Computed values

monoclinic Au5 Bi2 Sb2 (#12) by r2SCAN+rVV10 => nearest-neighbour bond length d(Au–Sb) 2.68 Å, nearest-neighbour bond length d(Au–Bi) 2.83 Å
monoclinic Mo1 Te6 V2 (#12) by r2SCAN+rVV10 (remark: metallic, and in good metals electrons carry most of the heat) => Pugh's ratio B/G 1.56, longitudinal wave velocity 2.99 km/s, transverse sound velocity 1.76 km/s, Debye sound velocity vD 1.95 km/s, Debye temperature 197 K, κL,min 0.42 W/m·K
orthorhombic Bi3 P1 Y4 (#65) by r2SCAN+rVV10 => formation enthalpy -1.27 eV atom⁻¹
orthorhombic Au5 Sn1 (#65) by r2SCAN => interband ε2 at 3 eV 7.3, interband ε2 at 5 eV 5.5
tetragonal Ir2 Mg9 Sr1 (#141) by r2SCAN => electron occupation of the 5d subshell per iridium atom 8.8, band center ε_5d − EF of occupied Ir states -2.23 eV
orthorhombic La2 O5 Zn2 (#62) by r2SCAN => elastic modulus c11 153 GPa, elastic modulus c12 94.2 GPa, elastic modulus c13 95.5 GPa, elastic modulus c22 193 GPa, elastic modulus c23 110 GPa, elastic modulus c33 180 GPa
monoclinic Ba2 H4 Ni1 (#15) by r2SCAN+SOC => valence-band spin splitting 0.00 meV, spin-splitting parameter α of the valence band 0.00 eV Å, spin splitting ΔCB 0.00 meV, conduction-band spin-splitting coefficient α 0.00 eV Å
NbOF3 (Aem2) by r2SCAN+rVV10 => effective mass of electrons 0.84 mₑ